First-principles data

Q: What does PBEsol give for rhombohedral Ti3Mo3Co7 in R3m, rhombohedral?
A: The heat of formation is -0.3 eV atom⁻¹.

Task: estimate the PBE result for cubic HfRu in Pm-3m, cubic (lattice fixed to that of HfCo).
Answer: C44 108.3 GPa, ν_VRH 0.308, longitudinal acoustic velocity (polycrystalline average) 5.521 km/s, polycrystalline shear wave velocity 2.910 km/s and θD from the mean sound velocity 385.9 K

Task: estimate the SevenNet-l3i5 (machine-learned potential) result for tetragonal Sr2SnTiO6 in P4/mmm, tetragonal (relaxed from P4/mmm).
Answer: atomic volume 13 A^3/atom

Q: What does HSE06 give for a freestanding sheet of PtS2?
A: The ionization energy is 7.0 eV.

Q: What does PBE+D3(BJ) give for trigonal In3GaSe2S2 in P3m1, trigonal?
A: The calculated direct band gap is 0.386 eV.

Q: What does PET-OMAD-S (machine-learned potential) give for tetragonal TaP in I4_1md, tetragonal (uniaxial strain ε = -0.8% along [100])?
A: The atomic volume is 15 A^3/atom.

Q: What does PBE give for tetragonal SmB5P in P4mm, tetragonal?
A: The unit cell dimension a is 4.238 Å, the lattice parameter c is 4.536 Å, the density is 4.798 g cm⁻³ and the avg. NN distance rNN is 1.864 Å.

Task: estimate the PBEsol result for hcp Pd.
Answer: ⟨vF⟩ 2.382 10⁵ m/s